Computed values

[r2SCAN] Na2InPuF8 (Pmmm): volume = 13 Å³/atom
[r2SCAN] chromium manganese aluminum carbide (Cr4Mn2Al3C3) (C2/c): volume = 11 Å³/atom